DFT results

Calculations on Tl2PtCl6(111) covered by Rb2PtCl6(111) with r2SCAN+rVV10 yield a work of separation of 0.379 J/m², a shortest distance across of 3.47 Å and an interface dipole of -0.506 eV.